Calculated properties

[r²SCAN (VASP)] hexagonal SiC (carborundum) in P63mc, Sc substituting for Si at the (0001) triple Shockley-type stacking fault, (5,3) in Zhdanov notation,, 4H polytype, Zhdanov stacking sequence running towards the silicon face, in the -1 charge state: Bader charge of Sc (on the site nearest the fault plane) = 1.7 e, shortest Sc-C distance (on the site nearest the fault plane) = 2.102 Å, displacement of Sc off its site (on the site nearest the fault plane) = 0.01 Å, Bader charge of Sc (far from the fault) = 1.7 e, shortest Sc-C distance (far from the fault) = 2.107 Å, displacement of Sc off its site (far from the fault) = 0.07 Å
[LC-ωPBE-D3(BJ)/SMD//B3LYP-D4 with no outer waters] [Cr(NH3)2(H2O)4]³⁺(aq) + NH3(aq) ⇌ [Cr(NH3)3(H2O)3]³⁺(aq) + H2O (remark: the same calculation in ωB97M-V/SMD missed its lab check; the method's mean absolute error on like measurements is 8.8 log units): log10 of the binding constant at 25 °C = 8.0